Calculated properties

Be3InPAs2 [P-6m2, #187]; PET-OMat-S (machine-learned potential); minimum optical phonon frequency ω_min at the Γ point (imaginary modes negative) -175.3 cm⁻¹
CoNi2Fe [P4/mmm, #123]; DFT-r2SCAN; magnetic moment per atom 1.5 Bohr magnetons per atom
ordered W0.5Mo0.5O2 [P-6m2, #187], -1% strain applied along the [1-100] axis; PBE+D3(BJ) (remark: without LO-TO splitting); highest Γ-point phonon frequency 727 cm⁻¹
ScYO3 [C2/m]; DFT-PBEsol; ΔE_f -3.6 eV atom⁻¹
Si7C [P-43m]; GFN1-xTB (tight binding); incompressibility 106 GPa
Na2GeO3 [Cmc2_1, #36], at a pressure of 15 GPa; HSE06@PBE; calculated energy band gap 5.5 eV
ordered Hf0.5Zr0.5O2 [P-4m2, #115]; HSE06@PBE; calculated direct band gap 6.333 eV
Ta9Co2S6 [P-62m, #189], biaxial ε_∥ = -1.5%, (0001) plane; SevenNet-0 (machine-learned potential); atomic volume 18 Å³/atom
MgZnSSe [P3m1, #156]; DFT-PBEsol; minimum optical phonon frequency ω_min at the Γ point (imaginary modes negative) 58.89 cm⁻¹; average electronic part of the relative permittivity 5.497
white tin (Sn), biaxial ε_∥ = +1%, (110) plane; DFT-PBEsol; DOS within ~0.2 eV of E_F 0.481 states/eV per atom; mean magnitude of the group velocity on the Fermi surface 12.64 10⁵ m/s; strain energy 1.633 meV/atom; direction-averaged in-plane stress σ_ip (positive for tension) 0.983 GPa
ordered Ga0.5Al0.5Sb [R3m, #160]; DFT (LDA); atomic volume 28 Å³/atom
ordered W0.5Mo0.5Se2, two-dimensional structure; HSE06@PBE; calculated direct band gap 1.994 eV